DFT results

Task: estimate the rev-vdW-DF2 result for a 2-atom Au cluster on hydroxylated α-Al₂O₃(0001), with 15.3 bridging OH per nm² (lowest form found, unreacted with the surface) (remark: the same calculation in r2SCAN+rVV10 missed its lab check).
Answer: island binding energy per atom with respect to well-separated adatoms (> 0 if bound) 1.11 eV, energy to remove one atom from the cluster as an isolated adatom 2.21 eV, ΔE per atom relative to bulk metal 1.45 eV and energy released per atom on forming the adsorbed cluster from free gas-phase atoms (positive if exothermic) 1.92 eV

Task: estimate the rev-vdW-DF2 result for a cluster of 3 Pt atoms on the 2×1-reconstructed Si(100) surface with one H adsorbed on each dimer atom (lowest form found, including any reaction with the surface) (remark: the same calculation in r2SCAN+rVV10 missed its lab check; may include a change of the surface itself; it reacts with the surface, and a lower structure may well be missing).
Answer: island binding energy per atom with respect to well-separated adatoms (> 0 if bound) 0.55 eV and ΔE per atom relative to bulk metal 0.36 eV

Task: estimate the RPBE result for a 3-atom Au cluster on TiN(111), with a full layer of O in the places of the next N (lowest form found, unreacted with the surface) (remark: the same calculation in r2SCAN+rVV10 missed its lab check; rests on an intact structure that is metastable against reacting with the surface; an idealized termination).
Answer: island binding energy per atom with respect to well-separated adatoms (> 0 if bound) 1.22 eV, energy to remove one atom from the cluster as an isolated adatom 1.41 eV, ΔE per atom relative to bulk metal 1.19 eV and energy released per atom on forming the adsorbed cluster from free gas-phase atoms (positive if exothermic) 1.27 eV

Task: estimate the HSE06+D3(BJ)//r2SCAN+rVV10 result for a 2-atom W cluster on β-Si3N4(0001) with 6.0 Si-H and 6.0 NH per nm² (lowest form found, including any reaction with the surface) (remark: the same calculation in r2SCAN+rVV10 missed its lab check; it reacts with the surface, and a lower structure may well be missing).
Answer: island binding energy per atom with respect to well-separated adatoms (> 0 if bound) 2.11 eV and energy released per atom on forming the adsorbed cluster from free gas-phase atoms (positive if exothermic) 4.13 eV

Q: What does PBEsol give for a 5-atom Cu cluster on Ru(0001), with a quarter layer of O in hcp hollows (2×2) (lowest form found, unreacted with the surface) (remark: the same calculation in r2SCAN+rVV10 missed its lab check; rests on an intact structure that is metastable against reacting with the surface)?
A: The island binding energy per atom with respect to well-separated adatoms (> 0 if bound) is 0.36 eV, the energy to remove one atom from the cluster as an isolated adatom is 0.44 eV, the ΔE per atom relative to bulk metal is 0.56 eV, the energy released per atom on forming the adsorbed cluster from free gas-phase atoms (positive if exothermic) is 3.51 eV and the E_3 + E_2 − EN (adsorbed clusters, N the total number of atoms) is 0.63 eV.

Q: What does PBEsol give for Au 4-atom cluster on α-cristobalite SiO₂(101) with 4.9 F per square nanometre (lowest form found, unreacted with the surface) (remark: the same calculation in r2SCAN+rVV10 missed its lab check)?
A: The island binding energy per atom with respect to well-separated adatoms (> 0 if bound) is 1.75 eV, the energy to remove one atom from the cluster as an isolated adatom is 2.83 eV, the ΔE per atom relative to bulk metal is 1.88 eV, the energy released per atom on forming the adsorbed cluster from free gas-phase atoms (positive if exothermic) is 1.86 eV and the E_2 + E_2 − EN (adsorbed clusters, N the total number of atoms) is 1.44 eV.

Q: What does PBEsol give for aluminum cluster (n = 6) on a monolayer MoS₂ support (lowest form found, unreacted with the surface) (remark: the same calculation in r2SCAN+rVV10 missed its lab check; a larger cell may hold a lower, longer shape)?
A: The island binding energy per atom with respect to well-separated adatoms (> 0 if bound) is 0.90 eV, the energy to remove one atom from the cluster as an isolated adatom is 1.80 eV, the ΔE per atom relative to bulk metal is 1.26 eV, the energy released per atom on forming the adsorbed cluster from free gas-phase atoms (positive if exothermic) is 2.55 eV, the E_4 + E_2 − EN (adsorbed clusters, N the total number of atoms) is 2.19 eV and the E_3 + E_3 − EN (adsorbed clusters, N the total number of atoms) is 2.96 eV.

Q: What does rev-vdW-DF2 give for manganese cluster (n = 6) on a monolayer WSe₂ support (lowest form found, unreacted with the surface) (remark: the same calculation in r2SCAN+rVV10 missed its lab check)?
A: The island binding energy per atom with respect to well-separated adatoms (> 0 if bound) is 1.27 eV, the energy released per atom on forming the adsorbed cluster from free gas-phase atoms (positive if exothermic) is 1.73 eV, the E_4 + E_2 − EN (adsorbed clusters, N the total number of atoms) is 2.43 eV and the E_3 + E_3 − EN (adsorbed clusters, N the total number of atoms) is 2.37 eV.

Q: What does HSE06+D3(BJ)//r2SCAN+rVV10 give for copper cluster (n = 2) on a monolayer WS₂ support (lowest form found, unreacted with the surface) (remark: the same calculation in r2SCAN+rVV10 missed its lab check)?
A: The island binding energy per atom with respect to well-separated adatoms (> 0 if bound) is 0.50 eV, the energy to remove one atom from the cluster as an isolated adatom is 1.00 eV and the energy released per atom on forming the adsorbed cluster from free gas-phase atoms (positive if exothermic) is 1.59 eV.

Task: estimate the RPBE result for 2-atom Pt cluster on the Cu(111) surface (lowest form found, unreacted with the surface) (remark: the same calculation in r2SCAN+rVV10 missed its lab check).
Answer: island binding energy per atom with respect to well-separated adatoms (> 0 if bound) 0.18 eV, energy to remove one atom from the cluster as an isolated adatom 0.35 eV, ΔE per atom relative to bulk metal 0.82 eV and energy released per atom on forming the adsorbed cluster from free gas-phase atoms (positive if exothermic) 4.01 eV

Q: What does PBEsol give for Ir_3 on W(110)-(2×1)-O (0.5 ML, threefold hollow sites) (lowest form found, including any reaction with the surface) (remark: the same calculation in r2SCAN+rVV10 missed its lab check; may include a change of the surface itself; it reacts with the surface, and a lower structure may well be missing)?
A: The island binding energy per atom with respect to well-separated adatoms (> 0 if bound) is 0.75 eV, the ΔE per atom relative to bulk metal is 0.68 eV and the energy released per atom on forming the adsorbed cluster from free gas-phase atoms (positive if exothermic) is 7.70 eV.

Task: estimate the rev-vdW-DF2 result for the clean MgO(100) surface with an adsorbed Au_3 cluster (lowest form found, unreacted with the surface) (remark: the same calculation in r2SCAN+rVV10 missed its lab check).
Answer: island binding energy per atom with respect to well-separated adatoms (> 0 if bound) 0.84 eV, energy to remove one atom from the cluster as an isolated adatom 0.62 eV, ΔE per atom relative to bulk metal 1.45 eV and energy released per atom on forming the adsorbed cluster from free gas-phase atoms (positive if exothermic) 1.92 eV

Task: estimate the r2SCAN+rVV10 result for a cluster of 4 copper atoms on an octahedrally coordinated (1T) SnS₂ monolayer (lowest form found, unreacted with the surface) (remark: this method missed its lab check; rests on an intact structure that is metastable against reacting with the surface; the flat form isn't level).
Answer: island binding energy per atom with respect to well-separated adatoms (> 0 if bound) -0.34 eV, ΔE per atom relative to bulk metal 1.31 eV, energy released per atom on forming the adsorbed cluster from free gas-phase atoms (positive if exothermic) 2.83 eV and E_2 + E_2 − EN (adsorbed clusters, N the total number of atoms) -0.63 eV